r²SCAN predicts that MnFe3Te4 (Cm, No. 8) has a mean Mn spin magnetic moment including the spin polarization it induces of 4.13 μB.
r²SCAN gives MoCr2Si (P4_2/mmc, No. 131) (remark: With all its spins parallel, the crystal lies 73 meV per spin above this order in r2SCAN, which is far less than in the model. So its spins don't follow the model, and none of these values can be relied on) a mean Cr spin magnetic moment including the spin polarization it induces of 1.63 μB.
r2SCAN+U predicts that ErCu(TeO3)2Cl (P2_1/c, No. 14) has a mean Cu spin magnetic moment including the spin polarization it induces of 1 μB.
r²SCAN gives Ruddlesden–Popper Ca3Mn2O7 (Cmc2_1, No. 36) a mean Mn spin magnetic moment including the spin polarization it induces of 2.93 μB.
r2SCAN+U gives Sr2YCoO6 (I4/mmm) a mean Co spin magnetic moment including the spin polarization it induces of 2 μB.
r2SCAN+U gives Ra2LuMoO6 (Immm, No. 71) a mean Mo spin magnetic moment including the spin polarization it induces of 1 μB.
r2SCAN+U predicts that Zn3MnO4 (I-42m, No. 121) has a mean Mn spin magnetic moment including the spin polarization it induces of 5 μB.
r²SCAN gives Sr2AgF6 (P-1, No. 2) a mean Ag spin magnetic moment including the spin polarization it induces of 1 μB.